Simulation summary

V-for-Ti substitution in amorphous Ti38B25N37, averaged over sites | r2SCAN meta-GGA (remark: not checked against measurements; a learned potential made the glass) | substitution energy (against bulk V and bulk Ti) 0.95 eV
silver replacing one molybdenum atom 4.6 Å beneath the silicon-terminated (10-11) face of hexagonal MoSi2 | BEEF-vdW on rescaled rev-vdW-DF2 geometries (remark: the same calculation in rev-vdW-DF2 missed its lab check on pure metals) | substitution energy (Ag taken from solid Ag, Mo returned to solid Mo) 3.65 eV